WC predicts that Fe3CoNi6 (space group P21/m) has a density of states within about 0.4 eV of the Fermi energy of 0.855 states/eV per atom, a spin polarization ratio near the Fermi energy of -57.71 % and a maximum local spin moment of 2.823 μ_B. r2SCAN+SOC gives a neutral W vacancy (site 3 of 3) in W3Mo (space group I4/mmm) (32-atom cell) a density of states within about 0.4 eV of the Fermi energy of 0.467 states/eV per atom. DFT (LDA) gives Sc4BiTeSe2 (space group I-4m2) a density of states within about 0.4 eV of the Fermi energy of 0.633 states/eV per atom. DFT (LDA) gives Zr3HfTi2Ge2P (space group Amm2) a density of states within about 0.4 eV of the Fermi energy of 0.498 states/eV per atom. hybrid DFT (HSE06) predicts that Ce5Fe2B6 (space group R-3m) has a density of states within about 0.4 eV of the Fermi energy of 0.554 states/eV per atom. r2SCAN+rVV10 predicts that a neutral missing oxygen atom in BaOsFeO6 (space group P312) (27-atom cell) (remark: doubtful: the cells may be in different spin or electronic states, so their differences needn't come from the stated change) has a density of states within about 0.4 eV of the Fermi energy of 0.271 states/eV per atom, a spin polarization ratio near the Fermi energy of -25.19 % and a net spin magnetization integrated over the cell of 12 μ_B. optB88-vdW gives TaNb2CN2 (space group P3m1) a density of states within about 0.4 eV of the Fermi energy of 0.321 states/eV per atom. DFT-PBEsol gives a neutral Hf vacancy (9-fold site) in Hf2TaMoSi2 (space group Pmn21) (24-atom cell) a density of states within about 0.4 eV of the Fermi energy of 0.488 states/eV per atom.